| Crystal | Space group | Functional | V/N [Å3/atom] |
|---|---|---|---|
| SnHf2SiO8 | Cmmm | DFT-PBEsol | 11.1 |